Within r2SCAN, Mn4Rh4C (I4/mmm) is found to have a theoretical density of 9.01 g cm⁻³, an energy relative to the most stable decomposition products of 31 meV per atom, an energy of cohesion of 5.04 eV atom⁻¹ and a density of states at the Fermi energy of 0.52 per eV per atom.